First-principles data

We ran CHGNet 0.3.0 (machine-learned potential) on Ba2WReO6 in Fm-3m and found that its minimum optical phonon frequency ω_min at the Γ point (imaginary modes negative) is -88.73 cm^-1.
When InGaAlAs3 in P3m1 is calculated with DFT-PBE, the minimum optical phonon frequency ω_min at the Γ point (imaginary modes negative) is 50.24 cm^-1.